Calculations on Na2Mg(PO4)F [Pbcn, No. 60] with r²SCAN yield a static dielectric constant of 6.4. Calculations on HfNBr [Pmmn] with r²SCAN yield an ε∞ of 4.92. Calculations on Pd2Bi2Sb (palladium bismuth antimonide) [R3m, No. 160] with isotropic Eliashberg theory in PBEsol yield an isotropic Eliashberg Tc of 2.0 K. With r2SCAN+rVV10, we obtain for NaLi3Zn2I8 [P-4] a formation energy per atom of -1.05 eV atom⁻¹. Experiment gives RhSbAs (P21/c) a density of 8.55 g/cm³ (arsenopyrite, 298 K). With r²SCAN, we obtain for RhSbAs [P21/c, No. 14] a density of 8.41 g cm⁻³, an energy above the convex hull of competing phases of -24 meV per atom and an E_coh per atom of 4.18 eV atom⁻¹. Calculations on Hf2B3Cl [P-3m1, No. 164] with r²SCAN yield a formation energy per atom of -1.24 eV atom⁻¹. Calculations on CaPbBr4 [P21212] with r²SCAN yield a mh* along the heaviest direction of 3.34 mₑ, a density of states effective mass of holes mdh of 2.13 mₑ, a splitting between the top two valence bands at the VBM of 0.33 eV and a minimum energy spacing between the highest and second-highest valence bands near the band edge of 0.00 eV. With HSE06, we obtain for PtWO4 (platinum tungsten oxide) [Cmmm, No. 65] a calculated smallest valence-to-conduction band separation at the same k-point of 0.74 eV. Calculations on ZnAlAsTe [R3m, No. 160] with r2SCAN+rVV10 yield a density of 4.85 g cm⁻³ and an E_coh per atom of 3.27 eV atom⁻¹. With PBEsol, we obtain for ScGe2 [Cmcm] a clean-limit coherence length of 1345 nm, a λ × mean-squared phonon energy of 173 meV², a λL (clean limit) of 43 nm and an ω_log of 17.3 meV. With r2SCAN+rVV10, we obtain for Sc2RuRh5C (scandium ruthenium rhodium carbide) [I4mm, No. 107] a formation energy per atom of -0.61 eV atom⁻¹. As measured, RhAsS (pyrite-type derivative) has a density of 7.22 g/cm³ (298 K, X-ray density). Calculations on RhAsS [Pmn21, No. 31] with r²SCAN yield a density of 6.91 g cm⁻³ and an energy above the convex hull of competing phases of 30 meV per atom. Calculations on Li2Mg5Ge2Te8 [P-3m1] with r2SCAN+rVV10 yield a magnetic moment of 0.00 μ_B/atom. With HSE06, we obtain for Li7Mg4N5 (lithium magnesium nitride) [R3m, No. 160] a calculated smallest valence-to-conduction band separation at the same k-point of 2.08 eV. Calculations on KSeCN [Pbcm] with HSE06 yield a calculated electronic band gap of 4.67 eV. With isotropic Eliashberg theory in PBEsol, we obtain for RaAgAu intermetallic [P63/mmc, No. 194] an isotropic Eliashberg Tc of 0.0 K.